DFT results

r2SCAN gives TiIr3 on 6H-SiC(000-1) an interface energy of 1.12 J/m².
a dielectric-dependent hybrid + spin-orbit coupling gives SrSn0.25Ti0.75O3/La0.5Bi0.5Ga0.75Sc0.25O3 on NdGaO3(001) a hole barrier from the first layer into the second of -0.904 eV, a calculated first layer's gap of 3.898 eV and a calculated second layer's gap of 3.860 eV.
r2SCAN predicts that AlGaSb2(001) with a TaSi2 overlayer has an interface energy of 1.75 J/m².
HSE06 predicts that Ga in place of Si at the interface of CoSi2(001) on Si(001), with half a plane of Co (1.69×10¹⁴ per cm²) (remark: an idealized interface; the same calculation in r2SCAN failed its lab check) has a shift of the electron barrier (doped less clean) of 0.06 eV.
r²SCAN with HSE06 band edges gives Hf5Si3 on Si(110), with segregated Ir (remark: this method failed its lab check) an electron barrier of 0.29 eV and a hole barrier of 0.83 eV.
r²SCAN+rVV10 gives Pmn21 Cu3PSe4(010) on Pnma SnS(100) a work of separation of 0.32 J/m², a shortest distance across of 2.74 Å and an interface dipole of 0.25 eV.
HSE06 + spin-orbit coupling predicts that the GaAs1−xPx (x = 0.75)–AlAs1−xPx (x = 0.875) heterointerface (substrate: AlAs0.125P0.875(001)) has an electron barrier from the first layer into the second of -0.593 eV, a hole barrier from the first layer into the second of 0.674 eV, a calculated first layer's gap of 2.089 eV and a calculated second layer's gap of 2.169 eV.
r²SCAN with HSE06 band edges predicts that a Sr3Ca electrode on a-Al2O3 (remark: a learned potential made the glass; doubtful) has a hole barrier of 5.172 eV.
r²SCAN+rVV10 predicts that Pnma YAlO3(110) on P21/c La2Si2O7(001) has a work of separation of 2.02 J/m², a shortest distance across of 1.94 Å and an interface dipole of 0.45 eV.
r²SCAN+rVV10 with HSE06 band edges gives Fm-3m Ac(100) on P63/mmc CuScO2(11-20) (remark: this method failed a lab check: a barrier's change between two metals on one substrate) an electron barrier of 1.28 eV and a hole barrier of 2.37 eV.
r2SCAN predicts that largely disordered Pb3Ru on amorphous Al2O3 with 7 O/nm² between them (remark: a learned potential made the glass) has a work function of the parted electrode of 4.088 eV.
r2SCAN predicts that crystalline Ta3HfC4 on amorphous Al2O3 with 7 O/nm² between them (remark: a learned potential made the glass; this method failed its lab check) has an effective work function of 4.228 eV.
a dielectric-dependent hybrid + spin-orbit coupling predicts that the CaxPb1−xZrO3 (x = 0.5)–Ba0.5Sr0.5Zr0.75Hf0.25O3 heterointerface (substrate: Ba0.5Sr0.5Zr0.75Hf0.25O3(001)) (remark: this method failed a lab check: barrier for electrons) has an electron barrier from the first layer into the second of -0.041 eV.
r2SCAN predicts that Si(110) with an IrSn2 overlayer has an interface energy of 0.67 J/m².
HSE06 + spin-orbit coupling gives the Al0.5625Ga0.4375As0.8125P0.1875–GaAs heterointerface (substrate: GaAs(001)) an electron barrier from the first layer into the second of -0.225 eV, a hole barrier from the first layer into the second of -0.390 eV, a calculated first layer's gap of 1.920 eV and a calculated second layer's gap of 1.304 eV.
r2SCAN predicts that the Sb-on-As substitutional defect at the interface of Al0.25Ga0.75As on (001)-oriented GaAs (1.56×10¹⁴ cm⁻²) has a segregation energy (from the interior of GaAs) of 0.00 eV, a segregation energy (from the interior of Al0.25Ga0.75As) of -0.08 eV, a partition energy (inside Al0.25Ga0.75As less inside GaAs) of 0.08 eV and a shift of the band offsets (Al0.25Ga0.75As less GaAs) of 0.00 eV.
r²SCAN+rVV10 with HSE06 band edges predicts that P-6m2 TaN(10-11) on Cc Cu2GeSe3(010) (remark: this method failed a lab check: a barrier's change between two metals on one substrate) has an electron barrier of 0.01 eV and a hole barrier of 0.47 eV.
r2SCAN predicts that GaN(000-1) with a ZrGa2 overlayer has an interface energy of 0.85 J/m².
r²SCAN+rVV10 gives Cu(001)/α-silicon nitride-structured Si3N4(0001) a spacing of 1.60 Å.
r²SCAN+rVV10 gives trigonal CaMg2As2(0001) grown on cubic Li2O(111) a work of separation of 0.60 J/m², a shortest distance across of 2.11 Å and an interface dipole of 1.91 eV.
r²SCAN+rVV10 predicts that monoclinic In6S7(101) grown on InSe(0001) [P-6m2] has a work of separation of 0.21 J/m², a shortest distance across of 3.16 Å and an interface dipole of 0.34 eV.
HSE06 + spin-orbit coupling gives the ZnS0.25Se0.5625Te0.1875–AlxGa1−xAs (x = 0.3125) heterointerface (substrate: Ge(110)) a hole barrier from the first layer into the second of -0.592 eV, a calculated first layer's gap of 2.082 eV and a calculated second layer's gap of 1.719 eV.
r2SCAN predicts that amorphous Ho0.7Ge0.3O1.65 on 4H-SiC (remark: a learned potential made the glass) has an insulator density of 7.269 g/cm³ and an insulator's optical permittivity of 3.515.
r2SCAN gives BeTe(001) with an Au2Ga overlayer an interface energy of 0.49 J/m².
r²SCAN+rVV10 with HSE06 band edges gives Ni(001)/diamond-structured C(001) an electron barrier of 4.28 eV. In the lab, Ni on C (diamond) shows a Schottky barrier for electrons of 4.3 eV (film, (111) face, approximate; P-doped homoepitaxial, oxygen-terminated surface, Fermi level pinned, C-V).
r²SCAN+rVV10 gives tetragonal Pt2Si(101) grown on monoclinic V2O5(001) (remark: this method failed a lab check: work of separation) a work of separation of 0.77 J/m².
r²SCAN with hybrid band edges, after melting in r²SCAN predicts that Ge with an a-Si0.6Al0.4O1.8 overlayer (remark: this method failed its lab check) has an electron barrier of 4.176 eV and a hole barrier of 3.915 eV.
r²SCAN+rVV10 predicts that I4/mcm Co2B(101) on Pmmn CuTe(001) has a work of separation of 1.26 J/m², a shortest distance across of 2.49 Å and a contact potential of -0.16 eV.
r²SCAN+rVV10 with HSE06 band edges predicts that tetragonal CuGaSe2(110) with a cubic BaNbO3(110) overlayer (remark: this method failed a lab check: a barrier's change between two metals on one substrate) has an electron barrier of 0.01 eV and a hole barrier of 1.35 eV.
r²SCAN with HSE06 band edges gives AlAs(110) with a VSn2 overlayer (remark: this method failed its lab check) an electron barrier of 1.08 eV and a hole barrier of 0.92 eV.
dielectric-dependent PBE0 predicts that single-layer WSe2 with an a-Ho0.9Ge0.1O1.55 overlayer (remark: a learned potential made the glass; this method failed its lab check; 4f levels left out) has a calculated insulator gap of 5.572 eV.
HSE06 predicts that C54-TiSi2(311)//Si(111) interface, N on Si site (1.3×10¹⁴ cm⁻²) (remark: another sort of site lies lower; an idealized interface; the same calculation in r2SCAN failed its lab check) has an electron barrier of 0.37 eV and a hole barrier of 0.78 eV.